{"compound": "CaNd₃Sc₄Te₈", "space_group": "P3̄m1, No. 164", "system": "(101̄0) surface", "method": "r2SCAN", "surface energy [J/m2]": 0.62}
{"compound": "NiSi₃P₄", "space_group": "I4̄2m, No. 121", "method": "r2SCAN", "electronic permittivity by r2SCAN": 16.02}